Computed values

interstitial O in non-crystalline InGaZnO4, at a site where it rests at charge 0 as a peroxide ion, with O bonded to Ga at 2.00 Å, Zn at 2.28 Å, and O bonded to Ga at 1.93 Å, Zn at 2.14 Å, In at 2.43 Å
functional: HISS
remark: a learned potential made the glass; not checked against measurements, and a related check on crystals missed; a single hole may be bound too weakly; one site in one model; includes a lasting rearrangement of the glass; a lower form of another sort isn't counted
(-/2-) charge transition level below the CBM: 1.95 eV
(-/2-) charge transition level above the VBM: 1.30 eV

ligand-exchange equilibrium [MoO2(OH)2(H2O)] + H2O2 ⇌ [MoO2(O2)(H2O)2] + H2O in water, ligand, in any protonation state: peroxide
functional: ωB97M-V/SMD//B3LYP-D4 with no outer waters
remark: not checked against measurements, and ωB97M-V/SMD's mean absolute error on binding constants is 8.1 log units
log K at 25 °C: 0.3
ΔrG⦵(25 °C): -1.9 kJ mol⁻¹

a free-standing (110) film of 6 cation layers cut from tetragonal (P42/nmc) HfO2, indexed on a 3.6 × 3.6 × 5.2 Å cell, with 2 × (O replaced by 2 F) on each face per 26 Å² cell
functional: HSE06 on r2SCAN+rVV10 geometries
remark: this method missed its lab check; it may have no barrier to the lower form; only metastable; the k-mesh can miss a band edge
IP (bulk VBM, average of both sides): 9.09 eV

H transfer from adsorbed HCOOH to adsorbed acac, giving Hacac* + HCOO*, on Cu(111), Hacac: acetylacetone (enol), acac: acetylacetonate
functional: r2SCAN+rVV10//rev-vdW-DF2
remark: the same calculation in rev-vdW-DF2 missed its lab check; no saddle, as the path falls straight to the products; the top lies below the separated reactants or products
peak energy of the proposed reaction pathway with respect to the separately adsorbed reactants: -0.09 eV

TMA/Ru(0001) (clean surface), coverage 0.99 per nm², intact
functional: r2SCAN+rVV10
remark: at best metastable, as a reacted form is lower in r2SCAN+rVV10
deformation energy of the substrate: 0.29 eV
molecular deformation energy on adsorption: 1.12 eV
adsorbate-surface interaction energy E_int at the adsorbed geometry: -3.70 eV
Ec^nl contribution to E_ads: -0.64 eV

conversion of adsorbed Ir(acac)2 and adsorbed O to adsorbed Ir(CH3C(O)CC(CH3)O)(acac) and adsorbed OH on Ir(211), acac: acetylacetonate
functional: optB88-vdW//rev-vdW-DF2
remark: the same calculation in rev-vdW-DF2 missed its lab check; the barrier may be too low, as DFT didn't follow the whole path; the barrier may be far too high, as the path may not begin at the reactant's lowest pose
activation energy relative to the separately adsorbed reactants: 2.11 eV

surface reaction SiH2Br_ads → SiHBr_ads + H_ads on single-crystal W(110)
functional: RPBE//rev-vdW-DF2
remark: not checked against measurements
surface reaction energy ΔE, each adsorbate in its own cell: -0.44 eV

N occupying the oxygen site in amorphous 4:2:3 In-Ga-Zn oxide, at an O site originally bonded to Ga at 1.85 Å, Zn at 1.87 Å, In at 2.14 Å
functional: DD-PBE0
remark: a learned potential made the glass; not checked against measurements, and a related check on crystals missed; a single hole may be bound too weakly; one site in one model
effective correlation energy U: 0.22 eV

interstitial Mo in organosilicate glass (SiCOH) with CH2 making up a quarter of the inter-silicon bridges, charge 0, mean over cells
functional: r2SCAN+rVV10 on r2SCAN geometries
remark: not checked against measurements; the glass is a bond-switching model; an electronic state is unsure; a lower path may be missing
diffusion barrier for 10 Å of travel starting at the global-minimum site: 3.07 eV

Cl-covered Si(001)-2×1, strained by −3.0% in its plane, reaction SiH4(g) + Cl* → H* + SiH3Cl(g) (exchange with a surface group; the two bonds swap partners) at a surface Si atom, 2.22 nm² cell
functional: ωB97M-V//r2SCAN+rVV10 with a CCSD(T) cluster correction
remark: not checked against measurements
activation barrier from the adsorbed state: 1.82 eV
ΔE‡ measured from the infinitely separated reactants: 1.69 eV
Eb,rev referenced to the adsorbed products: 1.56 eV

the reaction CHCCCH2CHCO* → CHCH2CCCH* + CO* on Rh(211)
functional: harmonic transition-state theory on optB88-vdW//rev-vdW-DF2
remark: the same calculation in rev-vdW-DF2 missed its lab check on barriers
200 °C forward rate constant, log10(k/s⁻¹): 8.8
300 °C forward rate constant, log10(k/s⁻¹): 9.6
400 °C forward rate constant, log10(k/s⁻¹): 10.1
300 °C reverse rate constant per site at unit coverages, log10(k/s⁻¹): 3.6

OH-covered Cu2O(100) (5.6 bridging OH per nm²), a model for native Cu oxide, reaction O-H* + Ru(tmm)(CO)3 → O-Ru(CO)3(tmm·H)* (Ru(tmm)(CO)3 = tricarbonyl(trimethylenemethane)ruthenium) at a full inhibitor layer of ethanol (bound by EtOH + OH* → C2H5O* + H2O; 5.6 per nm²), less one molecule per cell,, 1.43 nm² cell, gas at 10 Pa
functional: transition-state theory on rev-vdW-DF2//r2SCAN+rVV10
remark: not checked against measurements; with estimated vibrations
log10 of the forward rate constant from the adsorbed state (s⁻¹) at 250 °C: -7.7

an isolated pair of neutral Si and Fe atoms, lowest electronic state found, relative to the separate atoms
functional: scalar-relativistic CCSD(T)
remark: not checked against measurements
energy relative to the separated atoms at R = 0.5 Å: 738.4 eV
energy relative to the separated atoms at R = 0.6 Å: 428.6 eV
energy relative to the separated atoms at R = 0.7 Å: 261.5 eV
energy relative to the separated atoms at R = 0.8 Å: 156.6 eV
energy relative to the separated atoms at R = 0.9 Å: 92.80 eV
energy relative to the separated atoms at R = 1 Å: 55.78 eV

Mo(CH3)Cl4* + H* → MoCl4* + CH4* on Mo(321)
functional: rev-vdW-DF2
remark: the barrier may be far too high, as the path may not begin at the reactant's lowest pose
breaking Mo-C bond distance at the TS: 2.33 Å
TS C···H distance (bond formation): 1.38 Å
magnitude of the TS imaginary frequency with the slab atoms held fixed: 757 cm⁻¹
q_ads(TS), net Bader charge: -1.55 e
ΔE_ZPE‡ for the forward reaction: -0.03 eV

stepped H-terminated 4H-SiC(0001) surface with bilayer-high steps, reaction H* + H* → H2(g) (recombinative desorption) at an atom of a step's edge and a top atom bonded to it (C-H and Si-H), 2.62 nm² cell
functional: r2SCAN+rVV10
remark: not checked against measurements
overall reaction energy, products separated: 3.03 eV
energy of reaction to the adsorbed products (desorption not included): 2.92 eV
product desorption energy: 0.12 eV

polar orthorhombic ZrO2 with Ge substituting for 3.12% of the cations, stress-free, one quasi-random Zr31GeO64 cell, single domain, axis 1 the long one and 3 along the polarization as counted from fluorite
functional: r²SCAN
remark: not checked against measurements
33 component of the piezoelectric strain tensor d: -1.9 pm/V
31 component of the piezoelectric strain tensor d: -5.3 pm/V
32 component of the piezoelectric strain tensor d: -2.9 pm/V
15 component of the piezoelectric strain tensor d: -5.2 pm/V
24 component of the piezoelectric strain tensor d: 10.9 pm/V
effective thin-film piezoelectric constant d33,f, clamped in plane, along c: -4.14 pm/V